Simulation summary

formula & space group & system & theory & remark & C_Q(⁷⁵As) [MHz] & net spin within the atom's Voronoi cell [electrons] \\
\hline
zinc blende gallium(III) arsenide & F-43m, #216 & vacancy on the gallium sublattice (V_Ga), charge -1, spin 1, about C3v symmetry, nucleus: As with 4 Ga at 2.45 to 2.48 Å, 4.13 Å from the atom with the most spin, mean of 6 alike & PBEsol on HSE06 geometries & probably depends on the cell's size & 9.53 & 0.041 \\